## SrNdGaO$_{4}$ [Aem2]
HSEsol results
remark: 4f moments left out
magnetic moment per atom: 0.00 μ_B/atom

## CuInSi$_{2}$As$_{4}$ [I-4]
r2SCAN+rVV10 results
magnetic moment per atom: 0.00 μ_B/atom

## Sc2As [I4/mmm]
DFT-r2SCAN results
magnetic moment per atom: 0.34 μ_B/atom

## Sr$_{2}$InSbO$_{6}$ [P2$_{1}$/c]
DFT-r2SCAN results
magnetic moment per atom: 0.00 μ_B/atom

## ZnAlPSe [R3m]
r2SCAN+rVV10 results
magnetic moment per atom: 0.00 μ_B/atom

## Cu$_{3}$Ga$_{2}$Al$_{9}$O$_{18}$ [P-1]
DFT-r2SCAN results
magnetic moment per atom: 0.00 μ_B/atom

## RaTa$_{18}$Mo$_{16}$As$_{4}$ [P4/mmm]
r2SCAN+rVV10 results
magnetic moment per atom: 0.00 μ_B/atom

## MgH$_{2}$ [P-3m1]
DFT-r2SCAN results
magnetic moment per atom: 0.00 μ_B/atom